Calculated properties

monoclinic Mg<sub>2</sub>ZrO<sub>4</sub> [No. 12]
functional: MACE-MPA-0 (machine-learned potential)
G<sub>VRH</sub>: 60.06 GPa
polycrystalline Young's modulus (Hill): 156.4 GPa
Hill-averaged Poisson ratio: 0.302
longitudinal wave velocity of the polycrystalline aggregate: 7.676 km/s
transverse sound velocity v<sub>t</sub> of the polycrystalline aggregate: 4.090 km/s
elastic Debye temperature θ<sub>D</sub>: 571.8 K

GaGe2Sb [I-42d], neutral Sb vacancy, 32-atom cell, from the pure elements
functional: DFT-HSE06
remark: doubtful: it includes the strain energy of another functional's geometry
ΔE<sub>f</sub>: 3.4 eV

B2 AgCd(110) surface, 11.7 Å film
functional: DFT (LDA)
specific surface energy: 1.0 J/m^2

trigonal In<sub>2</sub>CuAu<sub>3</sub>Sn<sub>3</sub>(11-20) surface [No. 156], 6.9 Å film
functional: DFT-HSE06
remark: doubtful: it includes the strain energy of another functional's geometry
specific surface energy: 0.6 J/m^2

Nb3W4Mo [P4mm], (110) surface, 11.2 Å film
functional: MACE-MPA-0 (machine-learned potential)
specific surface energy: 2.7 J/m^2

monoclinic TaPt<sub>2</sub>SSe<sub>5</sub> [No. 8], 2D sheet, 1 layer
functional: HSE06+D3(BJ)
remark: doubtful: it includes the strain energy of another functional's geometry
formation energy: -0.3 eV atom⁻¹

monoclinic La<sub>3</sub>Co<sub>2</sub>Ga<sub>3</sub>(010) surface [No. 12], 10.9 Å film
functional: DFT-HSE06
work function φ: 3.3 eV

Au2Cu [P-62m]
functional: r2SCAN+D3(BJ)
electronic density of states near the Fermi level (within about 0.2 eV): 0.269 states/eV per atom